At the r²SCAN level, cubic BaSi2 shows an energy spacing of the two uppermost valence bands of 0.40 eV.
According to r²SCAN, hexagonal K3Ge2Nb3O13 (space group P-62m) has an energy spacing of the two uppermost valence bands of 0.00 eV.
At the r2SCAN+rVV10 level, C8H10N8O4Zn2 (space group C2/c) shows an energy spacing of the two uppermost valence bands of 0.00 eV.
According to r²SCAN, orthorhombic LiCs2AsO4 (space group Cmc21) has an energy spacing of the two uppermost valence bands of 0.00 eV.
At the r²SCAN level, In2O(TeO3)2 (space group C2/c) shows an energy spacing of the two uppermost valence bands of 0.08 eV.
At the r2SCAN+rVV10 level, CsCaPS4 (space group P21/m) shows an energy spacing of the two uppermost valence bands of 0.12 eV.
At the r²SCAN level, monoclinic Ta3NdO9 (space group P21/m) shows an energy spacing of the two uppermost valence bands of 0.00 eV.
At the r2SCAN+rVV10 level, monoclinic MgSr2BaBr8 (space group P2/m) shows an energy spacing of the two uppermost valence bands of 0.06 eV.